GGA-PBEsol predicts that Fe3Co3Ga2C (space group P4mm, tetragonal) (pressure: 3 GPa) has a D(E) averaged from about 0.2 eV below to about 0.2 eV above EF of 0.733 states/eV per atom, a spin polarization ratio near the Fermi energy of -63.94 % and a maximum local spin moment of 2.386 μB.